With r2SCAN, we obtain for the (001) surface of Ta4MoC4 (space group I4/m, tetragonal) (remark: on (001), with the saddle 1.36 eV below the gas) a barrier to splitting gaseous CO in r2SCAN of 0.00 eV.